the transition state of the gas-phase abstraction CoCl2 + SiCl3 → CoCl + SiCl4, triplet path by ωB97X-D3(BJ) → Co-Cl distance (breaking bond) 2.11 Å, Mayer bond order for the Co-Cl bond being cleaved 0.85, d(Si–Cl) of the forming bond 2.62 Å, forming-bond Si-Cl Mayer BO 0.35